## In$_{3}$BN$_{3}$P (P3m1)
N12 results
volume: 14.5 Å³/atom

## Mg$_{2}$CdZnTe$_{4}$ (I-42m)
DFT (PBEsol) results
elastic constant C13: 34.24 GPa
elastic constant C33: 52.64 GPa
elastic constant C44: 19.08 GPa
Poisson's ratio (Hill average): 0.341
longitudinal speed of sound in a polycrystal: 3.537 km/s
transverse speed of sound in a polycrystal: 1.737 km/s

## PdNi$_{3}$Si$_{4}$ (Amm2), (100) biaxial strain, ε = +1%
DFT (r2SCAN) results
longest distance from Si to its first shell of neighbours: 2.929 Å
strain normal to the (100) plane: -1.359 %

## InAl$_{2}$NP$_{2}$ (Cm)
SevenNet-0 (machine-learned potential) results
remark: without LO-TO splitting
highest zone-center phonon frequency: 573 cm-1

## Mg$_{3}$SnS$_{4}$ (P4/mmm)
hybrid DFT (HSE06) results
remark: without LO-TO splitting
highest zone-center phonon frequency: 319 cm-1

## SrK$_{2}$SiS$_{3}$Se (P1)
hybrid DFT (HSE06) results
volume: 27.2 Å³/atom

## HfSn$_{2}$S$_{6}$ (R-3), pressurized to 2 GPa
r²SCAN+rVV10 results
volume: 21.8 Å³/atom

## CsRb$_{2}$InBr$_{3}$Cl (Pm)
DFT (r2SCAN) results
remark: without LO-TO splitting
highest zone-center phonon frequency: 136 cm-1

## VMo$_{2}$AlN$_{4}$ (P3m1)
MS1 results
remark: doubtful: it includes the strain energy of another functional's geometry
formation energy: -0.60 eV/atom

## AgCu$_{2}$SbTe$_{4}$ (I-42m)
PET-MAD-S 1.6 (machine-learned potential) results
lowest optical phonon at the zone centre (negative if imaginary): 28.38 cm⁻¹
mean lattice thermal conductivity at 300 K: 1.509 W/(m K)
lattice thermal conductivity across the c axis at 300 K: 1.755 W/(m K)
lattice thermal conductivity along the c axis at 300 K: 1.018 W/(m K)
mean lattice thermal conductivity at 300 K with a single isotope of each element: 1.515 W/(m K)

## CaLaCoCu (Amm2), fixed CaLaIrCu cell
DFT (PBEsol) results
density of states within about 0.2 eV of the Fermi level: 0.803 states/eV per atom
mean Fermi velocity: 2.829 10⁵ m/s

## WPt2 (I4/mmm), on the lattice of TaPt2
hybrid DFT (HSE06) results
density of states within about 0.2 eV of the Fermi level: 0.271 states/eV per atom
mean Fermi velocity: 2.994 10⁵ m/s

## Nb$_{3}$V$_{3}$Ir$_{2}$ (R32)
DFT (r2SCAN) results
volume: 15.3 Å³/atom

## Ba2Er2O5 (C2/m), +2.25% biaxial strain in the (010) plane
rigid-ion Morse (force field) results
energy relative to the unstrained cell: 7.474 meV/atom
mean in-plane stress, positive in tension: 2.980 GPa

## In$_{2}$Al$_{3}$As$_{3}$Bi$_{2}$ (Imm2), fixed In$_{2}$Al$_{3}$As$_{3}$Sb$_{2}$ cell
DFT (PBEsol) results
remark: without LO-TO splitting
highest zone-center phonon frequency: 342 cm-1

## Ti6MoWGe4 (C2/m)
vdW-DF3-opt2 results
calculated band gap: 0.00 eV